Relaxed structures from a DFT study of interstitial C near the interface of HfO2/SiO2 on Si(001) (model 2)

They can include metastable forms and reference structures, such as a clean host or a free molecule. Learned potentials proposed many of the starting structures, and made any amorphous part.

A periodic cell (CH4Hf33O130Si122, charge +1, net moment 1 μB), relaxed in r2SCAN:
290
Lattice="10.8885 0 0 0 10.8885 0 -0.2638 -0.329 39.0348" pbc="T T T"
O 7.937 8.028 0.183
O 2.733 8.099 0.244
O 2.65 2.608 0.338
Si 7.338 1.678 0.635
Si 1.63 6.938 0.596
Si 9.005 9.22 0.551
Si 1.564 1.454 0.734
Si 8.961 3.481 0.716
Si 6.827 6.93 0.688
Si 3.834 9.223 0.735
Si 3.72 3.75 0.801
Si 10.76 8.068 1.731
Si 5.447 2.567 1.847
Si 10.758 2.566 1.949
Si 8.016 5.279 1.904
Si 2.662 10.76 2.034
Si 8.075 10.802 2.032
Si 2.595 5.351 2.065
Si 5.354 8.075 2.086
Si 9.45 6.677 3.195
Si 4.081 1.242 3.305
Si 1.19 3.975 3.339
Si 6.683 3.955 3.316
Si 1.208 9.375 3.258
Si 9.506 1.183 3.381
Si 4.009 6.663 3.397
Si 6.689 9.475 3.398
Si 2.651 2.61 4.628
Si 8.103 8.04 4.624
Si 8.086 2.589 4.653
Si 5.353 5.287 4.723
Si 10.748 5.349 4.674
Si 2.592 8.043 4.656
Si 10.83 10.713 4.72
Si 5.337 10.794 4.759
Si 1.317 1.226 6.013
Si 9.416 3.96 6.032
Si 1.257 6.681 6.029
Si 6.738 6.678 6.012
Si 3.952 9.395 6.044
Si 6.735 1.258 6.059
Si 3.978 3.945 6.063
Si 9.44 9.372 6.053
Si 5.372 2.605 7.416
Si 10.818 2.588 7.355
Si 2.616 5.326 7.396
Si 8.069 5.319 7.396
Si 5.346 8.023 7.368
Si 10.806 8.023 7.41
Si 2.628 10.761 7.415
Si 8.077 10.757 7.397
Si 4.014 1.223 8.744
Si 9.454 1.238 8.735
Si 1.267 3.948 8.743
Si 6.71 9.374 8.736
Si 6.726 3.976 8.785
Si 3.987 6.68 8.763
Si 9.441 6.661 8.752
Si 1.265 9.393 8.775
Si 2.658 2.596 10.076
Si 8.136 2.625 10.12
Si 5.346 5.326 10.134
Si 10.78 5.291 10.107
Si 2.637 8.047 10.146
Si 8.081 8.019 10.1
Si 5.361 10.737 10.088
Si 10.758 10.733 10.11
Si 1.266 1.228 11.375
Si 6.763 1.208 11.387
Si 4.008 3.93 11.478
Si 1.229 6.656 11.455
Si 6.739 6.673 11.483
Si 4.02 9.416 11.504
Si 9.4 9.37 11.504
Si 9.474 3.977 11.562
Si 2.585 -0.081 12.769
Si 5.439 2.53 12.758
Si 0.026 2.566 12.824
Si 2.6 5.302 12.787
Si 5.441 8.075 12.847
Si 8.042 10.775 12.835
Si 8.043 5.325 12.921
Si 10.742 7.977 12.858
Si 9.5 1.211 14.117
Si 3.969 1.29 14.097
Si 4.034 6.655 14.054
Si 1.261 9.388 14.103
Si 6.723 3.841 14.24
Si 1.371 3.902 14.262
Si 6.674 9.513 14.317
Si 9.341 6.719 14.353
Si 4.963 4.94 15.318
Si 2.844 8.188 15.322
Si 3.397 3.158 15.436
Si 10.516 4.966 15.403
Si 10.653 10.568 15.45
Si 8.37 2.677 15.537
Si 4.885 10.569 15.531
Si 8.287 8.489 15.691
O 9.412 3.876 15.918
O 3.882 9.321 15.9
O 9.522 9.51 16.036
H 0.411 0.315 16.633
O 2.184 7.396 16.585
H 5.261 5.302 16.735
O 0.338 5.413 16.786
O 8.042 1.902 16.945
O 5.076 0.409 16.995
O 3.819 2.742 17.007
O 7.586 8.325 17.199
Si 1.202 6.531 17.494
Si 4.655 1.693 17.902
O 0.124 7.575 18.119
Si 7.606 1.464 18.439
O 7.619 10.709 18.535
O 6.083 2.055 18.63
O 2.085 5.673 18.558
Si 7.593 9.104 18.617
O 3.583 1.469 19.134
O 3.984 7.36 19.096
O 4.123 9.916 19.403
O 8.864 8.513 19.5
O 8.634 2.036 19.563
Si 10.424 7.949 19.553
O 6.354 8.565 19.554
Si 3.073 6.165 19.717
Si 4.769 8.523 19.884
Si 3.65 0.318 20.228
O 4.11 5.073 20.276
O 0.572 8.849 20.341
O 10.081 6.582 20.403
O 10.49 3.705 20.678
O 6.699 5.841 20.653
Si 9.657 2.3 20.813
O 10.723 1.035 20.919
O 2.062 6.626 20.924
O 2.268 -0.111 21.012
Si 5.408 5.085 21.244
O 4.641 0.687 21.438
Hf 8.228 6.875 21.356
O 4.266 8.372 21.443
O 5.649 3.555 21.682
Hf 1.998 8.52 21.722
Hf 0.132 5.264 21.818
Si 0.997 0.528 21.913
O 7.049 10.544 21.86
O 8.834 2.265 22.228
O 9.112 8.736 22.291
O 9.091 5.654 22.524
O 6.805 7.959 22.548
Si 5.677 0.242 22.552
O 5.069 5.726 22.774
Si 7.671 9.338 22.755
O 0.712 10.026 22.752
O 1.513 1.678 22.884
O 0.591 7.345 22.971
O 1.976 4.995 23.09
O 10.687 3.924 23.288
O 5.986 1.501 23.545
O 2.929 8.168 23.539
Hf 5.379 3.593 23.611
Hf 4.929 7.71 23.578
O 5.319 9.974 23.668
Hf 9.033 3.107 23.985
Hf 10.418 8.787 23.993
Hf 1.516 3.227 24.14
O 3.623 2.909 24.309
O 7.199 3.911 24.322
O 7.939 9.854 24.276
Hf 1.988 6.517 24.448
O 9.013 7.585 24.906
O 10.659 2.284 25.236
O 3.837 6.5 25.172
O 6.168 7.469 25.223
Hf 6.557 0.325 25.295
O 8.181 1.744 25.379
O 0.748 5.147 25.412
O -0.02 10.152 25.474
O 0.693 7.754 25.625
O 5.226 4.348 25.869
O 9.1 4.371 25.969
Hf 10.012 6.227 26.069
O 5.756 1.906 26.247
O 1.933 3.14 26.165
Hf 7.63 8.48 26.296
Hf 9.743 0.716 26.379
Hf 3.867 2.742 26.396
Hf 7.131 3.509 26.443
O 5.572 9.982 26.44
Hf 5.215 6.287 26.722
O 8.133 10.414 26.671
Hf 0.154 3.583 27.051
Hf 1.146 9.332 27.147
O 3.054 8.808 27.237
O 3.271 0.987 27.276
O 9.073 7.489 27.405
O 6.835 5.157 27.567
O 9.688 2.184 27.802
O 6.424 7.733 27.756
O -0.159 5.453 27.857
O 0.024 -0.05 27.97
Hf 4.449 10.185 28.125
O 3.772 3.567 28.274
O 3.893 6.256 28.252
O 7.234 2.711 28.386
O 0.796 7.945 28.537
O 1.039 2.685 28.614
O 6.471 10.187 29.046
Hf 2.878 1.942 29.176
Hf 10.005 6.931 29.228
O 4.655 0.975 29.331
Hf 2.761 7.764 29.3
O 2.419 10.056 29.261
Hf 7.164 4.468 29.536
Hf 10.545 1.303 29.567
O 4.545 8.615 29.573
Hf 6.61 1.221 29.664
O 8.954 5.254 29.771
Hf 6.482 8.135 29.755
Hf 4.117 4.868 29.929
O 6.002 6.091 29.994
O 8.653 8.301 29.979
O 8.6 0.726 30.155
O 5.574 3.354 30.257
O 2.668 6.064 30.504
O 1.547 1.267 30.553
O 2.916 3.34 30.799
O -0.137 10.335 30.788
O -0.174 6.418 31.028
O 10.53 2.758 31.175
O 2.006 8.273 31.211
Hf 8.873 9.957 31.265
Hf 1.924 10.238 31.266
O 7.794 3.684 31.413
Hf 9.716 4.634 31.625
O 6.925 9.107 31.611
O 3.821 -0.24 31.657
O 6.272 1.103 31.683
Hf 1.49 2.737 32.089
O 4.907 4.964 32.17
Hf 1.527 6.559 32.282
Hf 5.961 3.191 32.366
Si 4.941 0.491 32.522
O 0.824 4.587 32.499
O 5.234 7.641 32.71
O 1.559 0.679 33.003
O 4.424 1.927 33.067
Si 6.245 8.846 33.085
Si 4.684 6.199 33.25
O 8.94 10.283 33.215
O 8.97 5.373 33.277
O 3.11 6.317 33.459
O 5.53 10.239 33.529
O 0.51 7.67 33.563
O 6.53 3.492 34.193
O 7.394 8.479 34.171
O 1.531 2.681 34.364
O 5.604 5.923 34.535
Si 1.838 1.022 34.575
Si 8.559 9.56 34.632
Si 9.219 5.191 34.861
O 10.149 3.852 35.025
Si 0.032 7.693 35.096
Si 6.374 4.688 35.251
O 9.907 8.942 35.287
Si 0.765 3.623 35.546
O 10.04 6.403 35.496
O 0.764 0.433 35.629
C 3.404 1.02 35.627
O 7.862 5.094 35.718
O 1.604 4.955 35.758
O 7.893 10.463 35.804
O 4.343 0.446 35.994
O 1.339 7.596 36.075
O 5.456 4.338 36.516
Si 1.914 6.222 36.749
O 0.726 2.698 36.862
O 3.529 6.242 36.927
Si 0.226 1.155 37.006
O 9.518 1.119 37.078
Si 8.333 0.029 37.3
Si 4.649 5.252 37.578
O 7.108 0.734 38.106
O 1.117 5.942 38.143
O 8.967 9.685 38.16
O 0.856 0.477 38.318
H 9.07 3.533 38.361
O 5.729 6.119 38.401
O 3.888 4.169 38.469
H 4.202 9.485 38.56

A periodic cell (CH4Hf33O130Si122, charge +1, net moment 1 μB), relaxed in r2SCAN:
290
Lattice="10.8885 0 0 0 10.8885 0 -0.2638 -0.329 39.0348" pbc="T T T"
O 7.922 7.952 0.225
O 2.717 8.051 0.272
O 2.641 2.538 0.376
Si 7.322 1.601 0.619
Si 1.627 6.874 0.587
Si 8.991 9.149 0.551
Si 1.545 1.387 0.74
Si 8.943 3.418 0.699
Si 6.804 6.851 0.687
Si 3.822 9.173 0.732
Si 3.715 3.685 0.796
Si 10.752 8.003 1.743
Si 5.44 2.498 1.862
Si 8.003 5.208 1.914
Si 10.739 2.516 1.953
Si 8.066 10.743 2.042
Si 2.591 5.294 2.072
Si 5.338 8.017 2.09
Si 2.651 10.702 2.052
Si 9.436 6.616 3.196
Si 4.068 1.185 3.313
Si 1.179 3.923 3.335
Si 6.668 3.896 3.325
Si 1.192 9.319 3.264
Si 9.489 1.135 3.385
Si 3.993 6.612 3.404
Si 6.676 9.417 3.395
Si 2.637 2.559 4.64
Si 8.091 7.984 4.635
Si 8.071 2.537 4.672
Si 5.34 5.235 4.734
Si 10.738 5.297 4.685
Si 2.576 7.993 4.673
Si 10.815 10.663 4.73
Si 5.328 10.739 4.772
Si 1.299 1.178 6.021
Si 9.404 3.913 6.041
Si 1.238 6.632 6.04
Si 6.722 6.63 6.021
Si 6.718 1.208 6.071
Si 3.961 3.899 6.069
Si 3.939 9.348 6.053
Si 9.423 9.325 6.058
Si 10.805 2.544 7.372
Si 5.355 2.562 7.432
Si 2.603 5.282 7.413
Si 8.057 5.277 7.412
Si 5.333 7.979 7.386
Si 10.786 7.978 7.427
Si 2.613 10.718 7.43
Si 8.064 10.709 7.414
Si 9.437 1.198 8.746
Si 3.996 1.183 8.758
Si 1.25 3.91 8.755
Si 6.711 3.936 8.794
Si 3.972 6.639 8.777
Si 9.418 6.623 8.772
Si 1.249 9.349 8.782
Si 6.694 9.333 8.75
Si 2.644 2.563 10.097
Si 8.118 2.587 10.137
Si 10.765 5.256 10.128
Si 8.057 7.983 10.132
Si 5.345 10.7 10.108
Si 10.743 10.691 10.124
Si 5.338 5.291 10.154
Si 2.621 8.008 10.164
Si 1.25 1.19 11.378
Si 6.743 1.176 11.402
Si 3.996 3.903 11.493
Si 1.211 6.626 11.473
Si 6.712 6.643 11.518
Si 9.382 9.341 11.522
Si 4.003 9.379 11.518
Si 9.453 3.945 11.573
Si 2.573 -0.108 12.784
Si 0.005 2.523 12.829
Si 5.426 2.505 12.782
Si 2.588 5.278 12.808
Si 5.404 8.044 12.894
Si 10.726 7.951 12.883
Si 8.019 10.748 12.86
Si 8.035 5.301 12.951
Si 9.477 1.189 14.133
Si 3.953 1.261 14.11
Si 3.987 6.634 14.114
Si 1.246 9.372 14.111
Si 1.361 3.853 14.244
Si 6.709 3.822 14.26
Si 6.651 9.491 14.339
Si 9.332 6.699 14.382
Si 4.947 4.914 15.346
Si 10.53 4.934 15.407
Si 2.789 8.179 15.394
Si 3.381 3.13 15.456
Si 10.641 10.551 15.466
Si 8.36 2.663 15.565
Si 4.86 10.555 15.575
Si 8.267 8.474 15.726
O 9.409 3.864 15.913
O 3.858 9.305 15.918
O 9.52 9.48 16.027
H 0.403 0.302 16.64
O 0.453 5.329 16.735
O 2.053 7.48 16.655
H 5.253 5.267 16.761
O 5.034 0.424 17.008
O 8.031 1.891 16.952
O 3.786 2.73 17.016
O 7.541 8.332 17.195
Si 1.175 6.478 17.559
Si 4.636 1.705 17.945
O -0.007 7.34 18.227
Si 7.597 1.468 18.468
O 7.537 10.721 18.51
O 6.077 2.089 18.618
O 2.148 5.647 18.552
Si 7.569 9.11 18.636
O 3.866 7.489 19.09
O 3.574 1.517 19.175
O 8.908 8.65 19.416
O 4.203 10.007 19.425
O 6.327 8.525 19.521
O 8.652 2.038 19.553
Si 10.336 7.913 19.631
Si 3.077 6.222 19.732
Si 4.754 8.572 19.902
Si 3.635 0.353 20.273
O 4.208 5.219 20.255
O 0.584 8.79 20.297
O 10.46 3.838 20.561
O 9.947 6.616 20.587
Si 9.655 2.427 20.815
O 6.815 5.819 20.796
O 2.02 6.588 20.93
O 2.224 -0.109 20.966
O 10.745 1.186 21.004
Si 5.436 5.152 21.307
O 4.579 0.719 21.515
O 4.26 8.398 21.451
O 5.577 3.595 21.675
O 6.986 10.477 21.708
Hf 0.266 5.261 21.837
Hf 8.277 6.71 21.766
Hf 1.946 8.536 21.753
Si 1.017 0.57 21.94
O 8.776 2.476 22.185
O 9.124 8.655 22.23
Si 5.711 0.242 22.523
O 6.843 7.986 22.672
Si 7.729 9.385 22.665
O 0.664 10.044 22.704
O 5.095 5.8 22.811
O 1.688 1.594 22.945
O 9.245 5.45 22.862
O 0.036 3.7 23.039
O 0.577 7.394 22.989
O 2.05 5.058 23.136
O 6.135 1.515 23.441
Hf 5.448 3.525 23.613
Hf 4.931 7.753 23.645
O 2.928 8.234 23.55
O 5.419 10.017 23.699
Hf 9.159 3.355 23.926
O 8.187 10.106 24.043
Hf 1.652 3.221 24.125
Hf 10.374 8.907 24.068
O 3.707 2.82 24.29
O 7.239 4.022 24.253
Hf 1.964 6.597 24.485
O 8.95 7.762 25.006
Hf 6.736 0.405 25.221
O -0.093 2.442 25.219
O 3.826 6.574 25.188
O 8.303 1.889 25.275
O 0.647 5.252 25.344
O 6.153 7.554 25.309
O 0.108 10.291 25.44
O 0.661 7.856 25.626
O 5.247 4.401 25.833
O 9.12 4.504 25.922
O 5.854 1.985 26.069
O 2.085 3.391 26.142
Hf 9.984 6.37 26.141
Hf 9.844 0.864 26.312
Hf 3.958 2.751 26.389
Hf 7.196 3.622 26.367
Hf 7.511 8.579 26.488
O 5.758 10.077 26.47
O 8.259 10.495 26.538
Hf 5.176 6.312 26.755
Hf 0.243 3.736 27.017
O 3.389 0.977 27.246
O 3.147 8.803 27.24
Hf 1.242 9.465 27.18
O 6.882 5.27 27.503
O 8.973 7.569 27.519
O 9.75 2.357 27.706
O 0.088 0.08 27.909
O -0.151 5.567 27.87
O 6.264 7.801 27.875
Hf 4.527 10.142 28.147
O 7.229 2.805 28.265
O 3.958 3.511 28.275
O 3.842 6.214 28.257
O 1.138 2.705 28.495
O 0.767 8.025 28.46
Hf 2.916 1.929 29.141
O 6.513 10.15 29.11
O 2.336 10.046 29.2
Hf 9.96 7.155 29.316
Hf 2.743 7.757 29.286
O 4.617 0.855 29.468
Hf 10.55 1.419 29.481
Hf 7.223 4.527 29.456
Hf 6.611 1.312 29.59
O 8.63 0.844 29.707
O 8.917 5.475 29.747
O 4.481 8.647 29.683
Hf 6.413 8.14 29.919
Hf 4.173 4.809 29.96
O 5.997 6.051 29.984
O 8.566 8.44 30.138
O 5.701 3.25 30.256
O 1.6 1.264 30.53
O 2.852 3.4 30.645
O 2.854 6.133 30.589
O 10.514 10.492 30.777
O 10.583 2.853 31.042
O -0.077 6.393 30.977
O 1.755 8.241 31.067
Hf 1.621 10.207 31.207
Hf 8.536 10.331 31.24
O 7.967 3.766 31.268
Hf 9.801 4.689 31.545
O 6.962 1.15 31.55
O 6.755 9.257 31.715
Hf 1.54 2.735 32.08
O 5.012 4.748 32.143
O 3.375 10.228 32.155
Hf 6.331 3.013 32.284
Hf 1.605 6.535 32.256
O 0.882 4.584 32.529
O 5.477 7.369 32.563
O 1.06 0.657 32.932
C 4.549 1.686 32.936
O 3.43 2.269 32.896
Si 6.232 8.683 33.148
Si 4.777 6.003 33.161
O 8.885 10.358 33.219
O 9.021 5.271 33.267
O 3.226 6.278 33.397
Si 4.115 -0.11 33.454
O 0.601 7.611 33.584
O 5.273 9.745 33.917
O 7.485 8.389 34.14
O 6.553 3.302 34.218
Si 1.57 0.845 34.45
O 1.478 2.532 34.481
O 5.613 5.765 34.519
Si 8.593 9.53 34.576
O 3.031 0.175 34.665
Si 9.236 5.122 34.849
O 10.139 3.783 35.104
Si 0.047 7.635 35.078
Si 6.393 4.543 35.226
O 9.943 8.909 35.236
O 10.031 6.359 35.484
Si 0.749 3.51 35.603
O 0.643 0.353 35.679
O 7.867 4.997 35.696
O 1.611 4.84 35.8
O 7.909 10.385 35.803
O 1.327 7.511 36.109
O 5.486 4.234 36.529
Si 1.909 6.132 36.74
O 3.526 6.155 36.947
Si 0.177 1.089 37.044
O 0.688 2.627 36.962
O 9.466 1.071 37.193
Si 8.307 -0.055 37.293
Si 4.658 5.159 37.551
O 7.058 0.619 38.119
O 1.126 5.861 38.162
O 8.938 9.598 38.168
O 0.818 0.391 38.358
H 9.057 3.505 38.359
O 5.718 6.035 38.412
O 3.905 4.082 38.474
H 4.188 9.439 38.562

A periodic cell (CH4Hf33O130Si122, charge -1, net moment 1 μB), relaxed in r2SCAN:
290
Lattice="10.8885 0 0 0 10.8885 0 -0.2638 -0.329 39.0348" pbc="T T T"
O 7.923 7.93 0.224
O 2.719 8.039 0.276
O 2.644 2.519 0.374
Si 7.323 1.579 0.636
Si 1.627 6.865 0.6
Si 8.992 9.126 0.566
Si 8.942 3.395 0.714
Si 6.803 6.833 0.7
Si 1.547 1.373 0.754
Si 3.722 3.665 0.796
Si 3.825 9.158 0.752
Si 10.753 7.986 1.744
Si 5.44 2.483 1.861
Si 8.002 5.19 1.917
Si 10.743 2.497 1.958
Si 8.071 10.72 2.047
Si 2.598 5.276 2.063
Si 5.343 7.999 2.098
Si 2.651 10.689 2.061
Si 9.437 6.599 3.205
Si 4.072 1.171 3.324
Si 1.183 3.909 3.341
Si 6.669 3.876 3.332
Si 1.194 9.3 3.274
Si 9.494 1.115 3.393
Si 3.995 6.592 3.409
Si 6.678 9.402 3.409
Si 2.64 2.545 4.637
Si 8.093 7.968 4.634
Si 8.075 2.517 4.669
Si 5.342 5.218 4.733
Si 10.741 5.279 4.683
Si 2.579 7.972 4.67
Si 10.819 10.646 4.732
Si 5.328 10.723 4.774
Si 1.305 1.163 6.024
Si 9.407 3.894 6.043
Si 1.241 6.614 6.043
Si 6.726 6.612 6.024
Si 6.722 1.191 6.075
Si 3.964 3.881 6.074
Si 3.939 9.329 6.057
Si 9.426 9.307 6.063
Si 5.359 2.544 7.426
Si 10.809 2.526 7.365
Si 2.606 5.265 7.408
Si 8.06 5.258 7.405
Si 5.335 7.961 7.379
Si 10.79 7.96 7.421
Si 2.616 10.7 7.425
Si 8.066 10.692 7.408
Si 9.441 1.18 8.744
Si 6.696 9.315 8.748
Si 4 1.166 8.756
Si 1.254 3.892 8.754
Si 6.713 3.919 8.792
Si 3.975 6.621 8.776
Si 9.422 6.605 8.768
Si 1.251 9.332 8.781
Si 2.648 2.545 10.085
Si 8.123 2.571 10.124
Si 10.768 5.239 10.116
Si 5.339 5.272 10.144
Si 8.061 7.965 10.118
Si 5.349 10.681 10.097
Si 10.744 10.672 10.112
Si 2.625 7.993 10.152
Si 1.252 1.171 11.369
Si 6.749 1.159 11.392
Si 3.999 3.884 11.488
Si 1.215 6.609 11.463
Si 6.717 6.625 11.508
Si 9.384 9.321 11.516
Si 4.007 9.361 11.513
Si 9.458 3.928 11.566
Si 0.01 2.507 12.809
Si 5.43 2.484 12.764
Si 2.591 5.26 12.792
Si 8.024 10.73 12.842
Si 2.576 10.763 12.765
Si 8.039 5.282 12.934
Si 10.73 7.932 12.867
Si 5.409 8.026 12.876
Si 3.956 1.243 14.097
Si 9.48 1.175 14.118
Si 3.99 6.618 14.1
Si 1.251 9.353 14.099
Si 1.358 3.839 14.233
Si 6.712 3.802 14.245
Si 6.654 9.475 14.326
Si 9.336 6.681 14.371
Si 4.945 4.891 15.323
Si 3.377 3.112 15.431
Si 10.532 4.919 15.39
Si 2.796 8.163 15.374
Si 10.641 10.533 15.443
Si 8.365 2.65 15.544
Si 4.865 10.537 15.551
Si 8.271 8.457 15.7
O 9.411 3.85 15.91
O 3.862 9.289 15.914
O 9.522 9.464 16.019
H 0.404 0.283 16.619
O 2.066 7.46 16.643
H 5.249 5.241 16.741
O 0.452 5.313 16.726
O 8.039 1.88 16.94
O 5.044 0.404 16.993
O 3.787 2.712 16.998
O 7.546 8.316 17.178
Si 1.183 6.461 17.54
Si 4.641 1.687 17.919
O 0.005 7.328 18.215
Si 7.601 1.456 18.449
O 2.151 5.629 18.541
O 7.546 10.708 18.499
O 6.079 2.072 18.603
Si 7.574 9.096 18.613
O 3.879 7.464 19.073
O 3.582 1.5 19.157
O 8.909 8.631 19.401
O 4.192 9.985 19.403
O 8.649 2.027 19.545
O 6.329 8.517 19.502
Si 10.341 7.899 19.614
Si 3.081 6.205 19.719
Si 4.757 8.557 19.883
Si 3.637 0.336 20.252
O 4.204 5.201 20.256
O 0.582 8.782 20.285
O 10.461 3.828 20.549
O 9.95 6.601 20.57
Si 9.654 2.419 20.806
O 6.811 5.798 20.795
O 2.023 6.581 20.913
O 2.225 -0.115 20.95
O 10.745 1.175 20.991
Si 5.429 5.14 21.315
O 4.262 8.389 21.432
O 4.587 0.695 21.492
O 5.566 3.585 21.688
Hf 1.947 8.525 21.741
O 6.991 10.453 21.684
Hf 0.269 5.253 21.829
Hf 8.28 6.696 21.75
Si 1.019 0.562 21.927
O 8.781 2.469 22.178
O 9.131 8.637 22.213
Si 5.719 0.218 22.501
Si 7.739 9.369 22.648
O 6.85 7.971 22.663
O 0.666 10.035 22.689
O 9.253 5.445 22.848
O 5.09 5.805 22.806
O 1.688 1.587 22.93
O 0.04 3.689 23.025
O 0.581 7.385 22.969
O 2.054 5.051 23.118
O 6.152 1.492 23.411
O 2.931 8.229 23.534
Hf 5.458 3.487 23.628
Hf 4.936 7.745 23.642
O 5.425 9.999 23.679
Hf 9.167 3.346 23.927
O 8.203 10.105 24.013
Hf 1.658 3.218 24.116
Hf 10.377 8.902 24.067
O 7.252 4.014 24.238
O 3.703 2.797 24.276
Hf 1.964 6.591 24.472
O 8.954 7.761 25.002
Hf 6.755 0.398 25.205
O -0.079 2.437 25.212
O 3.823 6.574 25.178
O 8.317 1.879 25.263
O 0.645 5.246 25.32
O 6.154 7.55 25.303
O 0.116 10.29 25.427
O 0.663 7.85 25.6
O 5.248 4.401 25.805
O 9.121 4.506 25.908
O 5.859 1.998 26.003
O 2.1 3.409 26.123
Hf 9.994 6.367 26.143
Hf 9.854 0.859 26.316
Hf 3.958 2.738 26.389
Hf 7.198 3.633 26.362
Hf 7.507 8.568 26.493
O 5.769 10.083 26.452
O 8.271 10.48 26.515
Hf 5.167 6.307 26.756
Hf 0.257 3.726 27.014
O 3.399 0.972 27.232
O 3.159 8.798 27.219
Hf 1.257 9.471 27.184
O 6.869 5.27 27.491
O 8.962 7.545 27.517
O 9.757 2.363 27.695
O 0.09 0.074 27.9
O -0.133 5.552 27.857
O 6.245 7.804 27.865
Hf 4.536 10.13 28.14
O 7.221 2.8 28.243
O 3.829 6.211 28.25
O 3.979 3.513 28.252
O 0.757 8.011 28.42
O 1.161 2.662 28.458
O 6.517 10.141 29.094
Hf 2.936 1.941 29.159
O 2.334 10.022 29.181
Hf 9.96 7.155 29.327
Hf 2.733 7.771 29.287
O 4.629 0.843 29.441
Hf 10.558 1.417 29.493
Hf 7.22 4.514 29.468
O 8.636 0.825 29.649
Hf 6.623 1.309 29.586
O 8.919 5.466 29.722
O 4.483 8.644 29.68
Hf 6.417 8.137 29.925
Hf 4.172 4.817 29.959
O 6.009 6.056 29.975
O 8.572 8.438 30.128
O 5.689 3.244 30.237
O 1.629 1.249 30.535
O 2.823 3.443 30.589
O 2.885 6.172 30.606
O 10.502 10.524 30.785
O 10.578 2.845 31.007
O -0.089 6.363 30.969
O 1.672 8.234 31.017
Hf 1.61 10.204 31.237
Hf 8.524 10.36 31.249
O 7.945 3.756 31.255
O 7.027 1.132 31.533
Hf 9.789 4.655 31.535
O 6.765 9.251 31.703
Hf 1.587 2.724 32.111
O 4.994 4.759 32.126
Hf 1.591 6.525 32.247
O 3.319 10.111 32.21
Hf 6.245 2.969 32.297
O 0.881 4.584 32.528
O 5.465 7.384 32.545
C 4.551 1.645 32.847
O 1.042 0.634 32.947
O 3.361 2.274 32.86
Si 4.762 6.017 33.146
Si 6.223 8.697 33.141
O 8.877 10.357 33.226
O 9.033 5.255 33.263
Si 4.121 -0.07 33.41
O 3.213 6.29 33.391
O 0.609 7.631 33.569
O 5.293 9.786 33.887
O 7.477 8.384 34.13
O 6.598 3.358 34.195
Si 1.583 0.838 34.456
O 1.426 2.519 34.501
O 5.595 5.79 34.507
Si 8.585 9.52 34.58
O 3.048 0.191 34.654
Si 9.231 5.128 34.848
O 10.105 3.782 35.148
Si 0.059 7.639 35.066
Si 6.397 4.579 35.21
O 9.943 8.904 35.229
O 10.048 6.36 35.463
Si 0.721 3.496 35.627
O 0.671 0.33 35.698
O 7.857 5.065 35.694
O 1.591 4.824 35.816
O 7.901 10.358 35.816
O 1.336 7.502 36.1
O 5.493 4.249 36.511
Si 1.9 6.12 36.747
O 0.671 2.61 36.985
O 3.517 6.136 36.954
Si 0.185 1.062 37.056
O 9.472 1.038 37.19
Si 8.308 -0.081 37.306
Si 4.658 5.144 37.554
O 7.064 0.6 38.13
O 1.114 5.865 38.166
O 8.94 9.573 38.177
O 0.819 0.369 38.373
H 9.051 3.473 38.37
O 5.708 6.019 38.425
O 3.916 4.046 38.462
H 4.194 9.426 38.583
